non-crystalline In–Ga–Zn oxide with [In]:[Ga]:[Zn] = 5:1:3, O atom (bonded to 1 Ga and 3 Zn; to 1 Ga and 2 Zn without the defect; 2.38 Å from the defect) at interstitial H (charge -1; as H on metal; nearest metals Zn at 1.7 Å, Ga at 1.7 Å, Zn at 2.8 Å, Zn at 2.9 Å and Ga at 3.1 Å) by LAK on r2SCAN geometries (remark: such values missed their lab check; a learned potential made the glass; usually not the lowest form at this charge; includes a lasting rearrangement of the glass; the sign means little, as η is near 1) -> C_Q (e²qQ/h) of ¹⁷O 1.61 MHz
reconstructed clean β-Ga2O3(010) surface after replacement of 0.7 O atoms per nm² with 2 F each, reaction O(surface) + F2(g) → 2 F(surface) + 1/2 O2(g), lateral cell area of 1.37 nm² by r2SCAN+rVV10 (remark: not checked against measurements; a rebuilt layer, which a real surface needn't reach) -> avg. reaction energy, zero to current coverage -5.65 eV
clean amorphous Al2O3 with adsorbed H2S, coverage 0.90 per nm², reacted: split into SH (on Al) and H (on O), 1 S-H bond opened by RPBE-D3//r2SCAN+rVV10 (remark: not checked against measurements; one small patch, and a learned potential made the glass; other products may be lower) -> reactive adsorption energy from the gas (negative if exothermic) -1.60 eV
bare W(110) slab, one impact of a neutral 25 eV Ar atom, normal impact on a slab at 0 K, aimed 0.1 Å away from the topmost W, with a top W atom 0.10 Å off the incident axis and another W, 2.1 Å deep, 1.48 Å off it, signed depth from the topmost host atom, negative outward by r2SCAN molecular dynamics (remark: one trajectory, not a mean) -> instantaneous slab kinetic energy (t = 1.2 fs) 0.00 eV, instantaneous slab kinetic energy (t = 7.1 fs) 0.00 eV, instantaneous slab kinetic energy (t = 13 fs) 0.00 eV, instantaneous slab kinetic energy (t = 19 fs) 0.00 eV, instantaneous slab kinetic energy (t = 25.3 fs) 0.22 eV, instantaneous slab kinetic energy (t = 29.6 fs) 3.19 eV
amorphous Ga-Zn oxide (Ga:Zn = 1:2), Zn atom (bonded to 4 O at 1.94 to 2.05 Å), defect-free, quenched sample 1 by r2SCAN with semicore states (remark: such values missed their lab check; a learned potential made the glass) -> ⁶⁷Zn NMR quadrupolar coupling parameter C_Q -14.0 MHz
(01-12) surface of α-AlF3 at its pentacoordinate site, ligand transfer F* + Si(CH3)4 → CH3* + SiF(CH3)3, which hands CH3 to a top Al atom (originally bonded to 5 F), lateral cell area of 1.92 nm² by r2SCAN+rVV10 (remark: not checked against measurements) -> reactant adsorption energy before reaction (negative means binding) -0.94 eV, ΔE (separated reactants → separated products) 1.20 eV, reaction energy from the separated reactants to the adsorbed products, before desorption -0.60 eV, product desorption energy 1.80 eV
single Ni-for-Pt substitution 4.0 Å under the terminating Si plane of PtSi(011), axis convention b < a < c by RPBE on rescaled rev-vdW-DF2 geometries (remark: the same calculation in rev-vdW-DF2 missed its lab check on pure metals) -> substitutional formation energy referenced to ferromagnetic solid Ni and to solid Pt 0.35 eV
diamond-cubic Ge, C(Ge), charge q = 0, n_def = 1×10²⁰ cm⁻³ by HSE06 (partly with r2SCAN force constants) + T-matrix and Boltzmann transport (remark: the same calculation in r2SCAN missed its lab check) -> loss of lattice thermal conductivity (LTC) at 300 K 23 %, added lattice thermal resistivity Δ(1/κL) at 300 K 4.4 m K/kW